Calculated properties

* clean Mo(110), band of the antisymmetric deformation of CH3 bonded to N (the lower in wavenumber of 2 such; 2 modes per cell) at the reacting site before the step NMe2* + H* → HNMe2 (earlier: HNMe2 dissociates at a bond to H), 1.1 nm² cell: rev-vdW-DF2 (remark: such values missed their lab check in r2SCAN+rVV10) harmonic wavenumber (intensity-weighted mean) 1339 cm-1
* alpha-Al2O3, Se on the O site, charge +1, spin 1/2, about C2 symmetry, nucleus: Se with 4 Al at 2.18 to 2.33 Å, part of the defect and with the most spin: DD-PBE0 on HSE06 geometries (remark: this charge is never the stable one) net spin on the atom (in its Voronoi cell) 0.625 electrons
* rutile SnO2 (P42/mnm), Cl on O's site, charge +1, no free-carrier scattering, 1e20 defects/cm³: HSE06 (partly with r2SCAN force constants) + T-matrix and Boltzmann transport (remark: the same calculation in r2SCAN missed its lab check on dopants that give free carriers; rough, as an atom is too loosely held to be harmonic) mean phonon-defect scattering rate from the mass change alone (1.5 THz) 0.020 ns⁻¹, mean phonon-defect scattering rate from the mass change alone (2 THz) 0.061 ns⁻¹, mean phonon-defect scattering rate from the mass change alone (3 THz) 0.29 ns⁻¹, mean phonon-defect scattering rate from the mass change alone (4 THz) 2.3 ns⁻¹, mean phonon-defect scattering rate from the mass change alone (6 THz) 26 ns⁻¹, mean phonon-defect scattering rate from the mass change alone (8 THz) 11 ns⁻¹
* alpha-MoO3 (Pnma), Au on Mo's site, with the pure elements as reservoirs: DFT-HSE06 (remark: a hybrid suits this metal reservoir poorly; not checked against measurements) formation energy with Fermi level in mid gap 10.38 eV, most stable charge with Fermi level in mid gap 0.00 e, formation energy with Fermi level at valence band top (charge +1) 9.32 eV, formation energy with Fermi level at valence band top (charge 0) 10.38 eV, formation energy with Fermi level at valence band top (charge -3) 18.01 eV, formation energy with Fermi level at valence band top (charge -4) 21.03 eV
* β-Si3N4, complex of Ti on the Si site and B on the Si site, charge 0, spin 1/2, about Cs symmetry, nucleus: Si with 4 N at 1.70 to 1.78 Å, 1.78 Å from the atom with the most spin: DFT-HSE06 (remark: the isotropic part lacks core polarization) isotropic ²⁹Si hyperfine coupling a 25.0 MHz, axial ²⁹Si hyperfine coupling b (A∥ = a + 2b) 0.35 MHz
* amorphous GaZnO_x (Ga/Zn = 1/5), Zn atom (bonded to 4 O; 3.67 Å from the defect) at interstitial H (charge -1; as H on metal; nearest metals Zn at 1.8 Å, Zn at 1.8 Å, Zn at 2.6 Å, Zn at 2.8 Å and Zn at 2.8 Å): DFT-r2SCAN (remark: such values missed their lab check; a learned potential made the glass; usually not the lowest form at this charge) quadrupole coupling C_Q of ⁶⁷Zn -18.5 MHz, field-gradient asymmetry η 0.19
* amorphous InGaZnO4 with an amorphous Al2O3 overlayer, Al atom (bonded to 4 O at 1.67 to 1.89 Å; 2.7 Å from the defect's centre; 4.1 Å into the amorphous Al2O3 from the interface) at an O vacancy with added N (charge +5; 1.8 Å into the amorphous Al2O3 from the interface) in a stack: HSE06 ΔSCF (remark: atoms' shifts narrowly missed their lab check; one small model of the interface; includes a wider rearrangement of the stack; an unsure alignment; atoms move off their sites; the frozen core made Al's shifts 12% off in test molecules) core-level Al 2p binding-energy shift (relative to the mean line inside the amorphous Al2O3 without the defect) 1.32 eV
* tetragonal GaAlSb2 (P-4m2), interstitial N atom, an ordered alloy: DFT-HSE06 (remark: a lower state may be missing; this method missed its lab check) highest stable charge 0.00 e, lowest stable charge -1 e
* polar orthorhombic (Pca21) Hf0.5Zr0.5O2 with Y on 6.25% of the cation sites and Ta on 6.25% of the cation sites, (001) film at +2% biaxial strain, one quasi-random Hf14Zr14Y2Ta2O64 cell, lowest unconstrained path found for polarization reversal in 32 formula units: DFT-r2SCAN (remark: not checked against measurements; the path passes a structure below both polar states; its saddle is one of uniform reversal) switching barrier 3.2 meV per formula unit
* 4H-SiC, complex of Mg on the Si site and Be on the Si site, on the hexagonal site of Si and the hexagonal site of Si, net spin 2 μB at charge 0 and 1 μB at charge -1, in a metastable form at charge -1: DFT-HSE06 (remark: the spin is unsure; such energies were too low in their lab check) vertical emission energy if radiative (electron capture at charge 0) 2.12 eV, vertical photoionization energy (electron release from charge -1) 2.74 eV, vertical emission energy if radiative (hole capture at charge -1) 0.40 eV, vertical photoionization energy (hole release from charge 0) 1.03 eV
* hydroxylated (001)-oriented monoclinic HfO2 surface with 7.6 × 10¹⁴ bridging OH/cm², band of the Hf-Cl stretch of Cl bonded to Hf (the higher in wavenumber of 2 such; one mode per cell) at the reacting site before the step O-H* + O-HfCl3* → (O)2HfCl2* + HCl (earlier: HfCl4 binds at O-H and loses Cl as HCl; one surface proton had also moved), 1.1 nm² cell: rev-vdW-DF2 (remark: such values missed their lab check in r2SCAN+rVV10) harmonic wavenumber 337 cm-1
* initially bare Cu(100), then modified (added Cl: 7.9 per nm²), recoil ejection of Cu from the surface, kick along the outward normal to the Cu atom, which has 8 Cu-Cu and 2 Cu-Cl bonds to the surface and lies 1.66 Å below the highest atom, 1.01 nm² cell at 0 K, one trajectory after a recoil of 6.237 eV: r2SCAN molecular dynamics gain in potential energy (at 13.53 fs) 0.65 eV, gain in potential energy (at 24.96 fs) 1.37 eV, gain in potential energy (at 40.33 fs) 1.18 eV, gain in potential energy (at 53.88 fs) 1.67 eV, gain in potential energy (at 70.95 fs) 2.66 eV, gain in potential energy (at 89.69 fs) 3.13 eV
* Au on Si's site near the interface of pseudomorphic Si0.75Ge0.25 on Si(001), 2.0 Å into the Si from interface 1, at a site bonded to 4 Si: HISS (remark: one site in one model; shallow levels aren't counted) stable charge with the Fermi level at the VBM of Si0.75Ge0.25 1 e, stable charge with the Fermi level at the CBM of Si0.75Ge0.25 -2 e
* amorphous Ga-Zn oxide (Ga:Zn = 2:1), O atom (bonded to 3 Ga; 3.95 Å from the defect) at interstitial H (charge -1; as H on metal; nearest metals Ga at 1.7 Å, Zn at 1.8 Å, Ga at 2.2 Å, Zn at 3.0 Å and Ga at 3.1 Å): LAK on r2SCAN geometries (remark: such values missed their lab check; a learned potential made the glass; usually not the lowest form at this charge) quadrupole coupling C_Q of ¹⁷O 3.57 MHz
* rutile TiO2, Pd on the Ti site, net spin 0 μB at charge 0 and 1 μB at charge -1: DD-r2SCAN (remark: depends on the cell's size) transition level above valence band (0/-1) 1.87 eV, transition level below conduction band (0/-1) 1.61 eV
* Mg/Nb co-doped tetragonal HfO2 (P42/nmc) with 3.12% Mg and 6.25% Nb on the cation sites, stress-free, one quasi-random Hf29Nb2MgO64 cell: DFT (LDA) (remark: the same calculation in r2SCAN+rVV10 missed its lab check) energy relative to the polar Pca21 phase 56.3 meV per formula unit
* amorphous In-Zn oxide (In:Zn = 1:2), O atom (bonded to 2 In and 3 Zn at 1.99 to 2.29 Å), defect-free, quenched sample 4: DFT-r2SCAN (remark: such values missed their lab check; a learned potential made the glass) quadrupole coupling C_Q of ¹⁷O -2.53 MHz, field-gradient asymmetry η 0.68
* h-BN (P63/mmc), Al on the B site, net spin 0 μB at charge 0 and 1 μB at charge -1: HISS (remark: one charge is never the lowest (negative U); this method missed its lab check) transition level above valence band (0/-1) 5.84 eV, transition level below conduction band (0/-1) 0.42 eV
* SiO2 on Si(110), Si dangling bond (backed by three Si, a centre of the Pb family) near the interface, 0.9 Å into the Si from interface 1, total charge 0, reaction: Si• + HCl → Si-Cl + H: HISS (remark: one path at one site in one model; not checked against measurements) reaction energy from separated reactants to separated products 0.71 eV
* single Ti atom adsorbed at the B step edge (triangular microfacet) of Al(111): RPBE (remark: the same calculation in r2SCAN+rVV10 missed its lab check on barriers; the adatom is metastable, as it's lower once it enters or rearranges the surface; functionals disagree on its spin) hopping barrier along the step's foot 0.194 eV, barrier for descending the step by a hop, from its upper edge 0.593 eV, barrier for descending the step by exchange, from its upper edge 0.065 eV
* TiN(111) with the next N layer sites fully taken by O and one third of the O capped with H, band of the Mo-O stretch of O bonded to Mo and three Ti (mixed with the symmetric Ti-O stretch of O bonded to Mo and three Ti; one mode per cell) at the reacting site after the step O-H* + MoO2Cl2 → O-MoO2Cl* + HCl, 0.9 nm² cell: r2SCAN+rVV10 (remark: an idealized termination; the product may have lower forms) mean length of the stretching bonds 1.911 Å, Cartesian force constant between the bond's two atoms (along the bond) 13.4 eV/Å², share of the named motion in the band 64 %
* HfSiO4 (I41/amd), interstitial N: G0W0@r2SCAN + r2SCAN relaxation energies (remark: a lower state may be missing; a charge may not be stable; an unsure finite-size correction; the carriers may be the host's own; the host's gap may be too narrow; not converged with the cell's size; not checked against measurements) transition level above valence band (+5/+4) 0.47 eV
* amorphous In-Ga-Zn-O (In:Ga:Zn = 3:1:1), In atom (bonded to 6 O; 3.11 Å from the defect) at an O vacancy holding two H (charge +2; as one H on metal and a hydroxyl; the missing O was bonded to 3 In and 1 Zn; nearest metals In at 2.1 Å, In at 2.2 Å, Zn at 2.7 Å, In at 2.7 Å and Zn at 2.9 Å): HSE06 on r2SCAN geometries (remark: such values missed their lab check, which had only other elements; a learned potential made the glass) quadrupole coupling C_Q of ¹¹⁵In -149 MHz
* the reaction Ta(CH3O)(NH3)* → Ta(CH3O)(NH2)* + H* on N-terminated ε-TaN(10-11): harmonic transition-state theory on rev-vdW-DF2 (remark: this method missed its lab check on barriers) log10 of the forward rate constant in s⁻¹ (200 °C) 8.7, log10 of the forward rate constant in s⁻¹ (300 °C) 9.4, log10 of the forward rate constant in s⁻¹ (400 °C) 9.8, log10 of the backward rate constant in s⁻¹ (300 °C, per site at unit coverages) -4.7